orthorhombic ordered Hf$_{0.25}$Ti$_{0.75}$N in Cmmm
functional: PBEsol
formation energy: -1.89 eV/atom

hexagonal NbTa$_{2}$CN$_{2}$ in P-6m2
functional: PBE
formation energy: -0.89 eV/atom

Na4IBr3 in Pm-3m
functional: PBEsol
formation energy: -1.60 eV/atom

PtCuAl in P3m1
functional: PET-OMat-S (machine-learned potential)
formation energy: -0.36 eV/atom

HfVWC2 in R3m
functional: r2SCAN
formation energy: -0.52 eV/atom

delafossite LaCuO$_{2}$ in R-3m
functional: LDA
formation energy: -2.56 eV/atom

L12 ZrIr3 in Pm-3m
functional: LDA
formation energy: -0.75 eV/atom

tetragonal ScAl$_{2}$N$_{3}$ in I-4m2
functional: PBEsol
formation energy: -1.49 eV/atom

tetragonal PtS in P4$_{2}$/mmc
functional: PET-OMAD-S (machine-learned potential)
formation energy: -0.47 eV/atom
experimental value: formation enthalpy -20.18 kcal/mol (298 K)

hexagonal MoGe in P-6m2
functional: r2SCAN
formation energy: -0.06 eV/atom

antiperovskite La$_{3}$InN in Pm-3m
functional: PBEsol
formation energy: -0.93 eV/atom

tetragonal TiVSi$_{2}$ in P4/mmm
functional: PBEsol
formation energy: -0.24 eV/atom